DFT results

With DFT (PBEsol), we obtain for AsGeZr<sub>3</sub> (#63) a Debye temperature derived from elastic moduli of 286.9 K. Calculations on MgScHf (I4mm) with DFT (PBEsol) yield a Debye temperature derived from elastic moduli of 296.9 K. With r2SCAN meta-GGA, we obtain for CrWPt6 (P-6m2) a Debye temperature derived from elastic moduli of 289.9 K. With PET-OMAD-S (machine-learned potential), we obtain for Al<sub>3</sub>Ga<sub>5</sub>PSb<sub>7</sub> (#25) a Debye temperature derived from elastic moduli of 260.4 K. With DFT (PBEsol), we obtain for Hf<sub>4</sub>N<sub>6</sub>NbW (#38) a Debye temperature derived from elastic moduli of 533.6 K. With MACE-MPA-0+D3(BJ) (machine-learned potential), we obtain for Cu2MnI4 (Fmm2) a Debye temperature derived from elastic moduli of 147.9 K. Calculations on Ga5AlP2As4 (Pmm2) with GFN1-xTB (tight binding) yield a Debye temperature derived from elastic moduli of 292.1 K. Calculations on RuNiAl2 (P4/mmm) with HSE12 yield a Debye temperature derived from elastic moduli of 583.8 K. With rev-vdW-DF2, we obtain for alpha-MoB2 (P6/mmm) a Debye temperature derived from elastic moduli of 764.7 K. Experimentally, MoB2 (phase not stated) has a Debye temperature of 534 K (calorimetric, low-temperature heat capacity). Calculations on Cu<sub>7</sub>Rh<sub>2</sub> (#69) with r2SCAN meta-GGA yield a Debye temperature derived from elastic moduli of 345.9 K. With MACE-MPA-0 (machine-learned potential), we obtain for FeYZn<sub>5</sub> (#123) (remark: not the ground state) a Debye temperature derived from elastic moduli of 282.6 K. With r2SCAN meta-GGA, we obtain for SrAuBi (P-6m2) a Debye temperature derived from elastic moduli of 158.5 K.